When the gas-phase oxidative addition Ir(acac)(cod) + HI → IrH(acac)(cod)I (acac: acetylacetonate, cod: 1,5-cyclooctadiene) is calculated with PBE0-D3(BJ)//ωB97X-D3(BJ) (remark: the same calculation in ωB97M-V missed its lab check on transition metals' reaction enthalpies), the H(products) − H(reactants) at 298 K is -88.9 kJ/mol. When the gas-phase reaction Ir(cod)Cp → Ir(cod) + Cp (cod: 1,5-cyclooctadiene) is calculated with RPBE//PBE0-D3(BJ) (remark: not checked against measurements), the 298 K enthalpy of reaction is 372.7 kJ/mol. When the gas-phase reaction Ta(NEt2)5 + H2O → Ta(NEt2)4(OH) + HNEt2 is calculated with ωB97M(2)//PBE0-D3(BJ) (remark: not checked against measurements), the molar enthalpy of reaction, Δ_rH_m, at 298 K is -53.2 kJ/mol. When the gas-phase reaction RuO4 + Si(OH)(CH3)(OSiH3)2 → RuO3(OSi(CH3)(OSiH3)2)(OH) (second reactant: a molecular model of a silanol beside a methyl; surface modeled: a low-k organosilicate) is calculated with PBE0-D3(BJ)//ωB97X-D3(BJ) (remark: not checked against measurements; a species has a lower, rearranged form), the H(products) − H(reactants) at 298 K is 92.8 kJ/mol. We ran PBE0-D3(BJ)//ωB97X-D3(BJ) on H + TiCl₃ → HCl + TiCl₂ (abstraction, gas phase) (remark: the same calculation in ωB97M-V missed its lab check on transition metals' reaction enthalpies) and found that its H(products) − H(reactants) at 298 K is 8.0 kJ/mol. When the gas-phase reaction BCl2(O2CH) → BHCl2 + CO2 is calculated with ωB97M-V//PBE0-D3(BJ) (remark: not checked against measurements), the molar enthalpy of reaction, Δ_rH_m, at 298 K is 64.1 kJ/mol, the free energy change ΔG for the reaction at 298 K, 1 bar is 25 kJ/mol, the free energy change ΔG for the reaction at 500 K, 1 bar is -3 kJ/mol and the free energy change ΔG for the reaction at 700 K, 1 bar is -30 kJ/mol. When the gas-phase ligand-exchange reaction SiH₂I₂ + Al(C₂H₅)₃ → SiHI₂CH₂CH₃ + AlH(C₂H₅)₂ is calculated with ωB97M-V//ωB97X-D3(BJ) (remark: not checked against measurements), the H(products) − H(reactants) at 298 K is -24.7 kJ/mol, the Gibbs free energy of reaction at 100 °C and 1 bar is -26.6 kJ/mol, the Gibbs free energy of reaction at 200 °C and 1 bar is -27.5 kJ/mol, the Gibbs free energy of reaction at 300 °C and 1 bar is -28.4 kJ/mol and the Gibbs free energy of reaction at 400 °C and 1 bar is -29.4 kJ/mol. When the gas-phase reaction Sn(Me-amd)2 + H2O → Sn(OH)(Me-amd) + HMe-amd (Me-amd: N,N'-dimethylacetamidinato) is calculated with CCSD(T)//PBE0-D3(BJ) (remark: not checked against measurements), the molar enthalpy of reaction, Δ_rH_m, at 298 K is 16.4 kJ/mol. We ran PW6B95-D3(BJ)//ωB97X-D3(BJ) on the gas-phase reaction Hf(CH3)2Cp2 + SiH(OSiH3)3 → Hf(Si(OSiH3)3)(CH3)2Cp + CpH (second reactant: a molecular model of a hydride; surface modeled: silica) (remark: not checked against measurements) and found that its H(products) − H(reactants) at 298 K is 214.9 kJ/mol. We ran ωB97M-V//ωB97X-D3(BJ) on the gas-phase reaction Al(CH3CH(CH3)O)(CH3)2 + SiH3OH → Al(CH3CH(CH3)O)(OSiH3)(CH3) + CH4 (second reactant: a molecular model of a lone silanol, in its smallest model; surface modeled: silica) (remark: not checked against measurements) and found that its H(products) − H(reactants) at 298 K is -166.8 kJ/mol, its Gibbs free energy of reaction at 100 °C and 1 bar is -149.9 kJ/mol, its Gibbs free energy of reaction at 200 °C and 1 bar is -144.6 kJ/mol, its Gibbs free energy of reaction at 300 °C and 1 bar is -139.0 kJ/mol and its Gibbs free energy of reaction at 400 °C and 1 bar is -133.2 kJ/mol. When the gas-phase reaction Mg(NEt2)2 → Mg(NHEt)(NEt2) + C2H4 is calculated with r²SCAN-D4//PBE0-D3(BJ) (remark: not checked against measurements), the molar enthalpy of reaction, Δ_rH_m, at 298 K is 90.7 kJ/mol. When the gas-phase reaction Ir(allyl)(CO)2 + NH3 → Ir(NH2)(CO)2 + propene is calculated with ωB97M(2)//PBE0-D3(BJ) (remark: not checked against measurements), the molar enthalpy of reaction, Δ_rH_m, at 298 K is 85.8 kJ/mol. When the gas-phase ligand exchange Ir(EtCp)(chd) + AlCl3 → Ir(chd)Cl + Al(EtCp)Cl2 (chd: 1,3-cyclohexadiene) is calculated with PW6B95-D3(BJ)//ωB97X-D3(BJ) (remark: not checked against measurements), the H(products) − H(reactants) at 298 K is 140.4 kJ/mol. When the gas-phase ligand exchange In(CH3)3 + SiH(CH3)3 → InH(CH3)2 + Si(CH3)4 is calculated with PBE0-D3(BJ)//ωB97X-D3(BJ) (remark: not checked against measurements), the H(products) − H(reactants) at 298 K is -27.7 kJ/mol. We ran r²SCAN-D4//PBE0-D3(BJ) on the gas-phase reaction Si(iPr)(OMe)3 → SiH(OMe)3 + propene (remark: not checked against measurements) and found that its molar enthalpy of reaction, Δ_rH_m, at 298 K is 124.1 kJ/mol. We ran r²SCAN+rVV10//PBE0-D3(BJ) on the gas-phase reaction SiCl3OC(CH3)(CHC(CH3)(O)) → CH3CCC(CH3)O + SiCl3OH (remark: not checked against measurements) and found that its 298 K enthalpy of reaction is 160.8 kJ/mol. When the gas-phase reaction Ru(acac)2(CO)2 → Ru(acac)2(CO) + CO (acac: acetylacetonate) is calculated with ωB97M-V//PBE0-D3(BJ) (remark: this method missed its lab check), the 298 K enthalpy of reaction is 156.4 kJ/mol. When the gas-phase reaction Nb(NtBu)(NEt2)3 + H2O → Nb(NtBu)(NEt2)2(OH) + HNEt2 is calculated with ωB97M-V//PBE0-D3(BJ) (remark: not checked against measurements), the molar enthalpy of reaction, Δ_rH_m, at 298 K is -51.4 kJ/mol, the free energy change ΔG for the reaction at 298 K, 1 bar is -64 kJ/mol, the free energy change ΔG for the reaction at 500 K, 1 bar is -75 kJ/mol and the free energy change ΔG for the reaction at 700 K, 1 bar is -86 kJ/mol. We ran ωB97M(2)//PBE0-D3(BJ) on the gas-phase reaction Al(dmap)I2 → Al(CH3N(CH2)CH2CH(CH3)O)I + HI (dmap: 1-dimethylamino-2-propoxide) (remark: not checked against measurements) and found that its 298 K enthalpy of reaction is 282.1 kJ/mol. We ran PW6B95-D3(BJ)//ωB97X-D3(BJ) (ωB97X-V for some structures) on Ru(C₆H₆) + CH₃CH₂I → Ru(C₂H₅)(C₆H₆)I (gas phase, oxidative addition) (remark: the same calculation in ωB97M-V missed its lab check on transition metals' reaction enthalpies) and found that its H(products) − H(reactants) at 298 K is -290.1 kJ/mol. We ran CCSD(T)//PBE0-D3(BJ) on the gas-phase reaction BH2N(CH3)2 → BN(CH3)2 + H2 (remark: not checked against measurements) and found that its 298 K enthalpy of reaction is 297.6 kJ/mol. When the reaction of ZnCl₂ with HCOOH to form Zn(HCOO)Cl and HCl in the gas phase is calculated with PBE0-D3(BJ)//ωB97X-D3(BJ), the H(products) − H(reactants) at 298 K is 31.2 kJ/mol. We ran ωB97M(2)//PBE0-D3(BJ) on the gas-phase reaction Al(CH3CH(CH2)CH3)2(hfac) → Al(CH3CH(CH2)CH3)(CH3CHCH2)(hfac) + CH3 (hfac: hexafluoroacetylacetonate) (remark: not checked against measurements) and found that its 298 K enthalpy of reaction is 276.5 kJ/mol. We ran rev-vdW-DF2//PBE0-D3(BJ) on the gas-phase reaction cyclo[C(CHCH3)CHCHCHCH] → cyclo[C(CHCH2)CHCHCHCH] + H and found that its 298 K enthalpy of reaction is 328.4 kJ/mol. When the gas-phase oxygen atom transfer reaction MoOCl₄ + CO → MoCl₄ + CO₂ is calculated with r²SCAN-D4//ωB97X-D3(BJ) (remark: the same calculation in ωB97M-V missed its lab check on transition metals' reaction enthalpies), the H(products) − H(reactants) at 298 K is -81.1 kJ/mol. When the gas-phase protolysis Co(tmeda)Cl2 + HCOOH → Co(tmeda)(HCOO)Cl + HCl (tmeda: tetramethylethylenediamine) is calculated with r²SCAN-D4//ωB97X-D3(BJ) (remark: the same calculation in ωB97M-V missed its lab check on transition metals' reaction enthalpies), the H(products) − H(reactants) at 298 K is 29.1 kJ/mol. When the gas-phase protolysis Ni(acac)2 + HCl → Ni(acac)Cl + Hacac (Hacac: acetylacetone (enol), acac: acetylacetonate) is calculated with PBE0-D3(BJ)//ωB97X-D3(BJ) (remark: the same calculation in ωB97M-V missed its lab check on transition metals' reaction enthalpies; a ground state's spin is unsure), the H(products) − H(reactants) at 298 K is 20.8 kJ/mol. We ran CCSD(T)//ωB97X-D3(BJ) on the gas-phase addition OsO4 + HCHO → OsO2(HCOO)(OH) (remark: not checked against measurements) and found that its H(products) − H(reactants) at 298 K is -126.7 kJ/mol. When the gas-phase reaction Al(CH3O)(CH3)2 → Al(CH3)2 + CH3O is calculated with ωB97M-V//PBE0-D3(BJ) (remark: not checked against measurements), the 298 K enthalpy of reaction is 489.6 kJ/mol. When the gas-phase reaction HfCp(OiPr)3 → HfCpH(OiPr)2 + Me2CO is calculated with r²SCAN-D4//PBE0-D3(BJ) (remark: not checked against measurements), the molar enthalpy of reaction, Δ_rH_m, at 298 K is 202.4 kJ/mol. We ran PBE0-D3(BJ) on the gas-phase reaction Co(Me-amd)3 + H2O → Co(OH)(Me-amd)2 + HMe-amd (Me-amd: N,N'-dimethylacetamidinato) (remark: not checked against measurements) and found that its molar enthalpy of reaction, Δ_rH_m, at 298 K is 59.9 kJ/mol and its molar reaction entropy Δ_rS_m at 298 K and 1 bar is 55 J/(mol K). When the gas-phase reaction Mo(PhMe)2 → Mo(PhMe) + PhMe is calculated with optB88-vdW//PBE0-D3(BJ) (remark: not checked against measurements), the 298 K enthalpy of reaction is 348.4 kJ/mol.